Li2Tl2STe3 (C2); DFT (PBEsol); computed smallest direct gap 0.598 eV
Ga2In4P3As3 (P3m1); hybrid DFT (HSE06); computed smallest direct gap 0.773 eV
Ba2AlNbO6 (Fm-3m), +3% uniaxial strain along [111], other dimensions held; hybrid DFT (HSE06); computed smallest direct gap 4.324 eV
SrLa2HfO6 (R3); RS-DDH; computed smallest direct gap 6.778 eV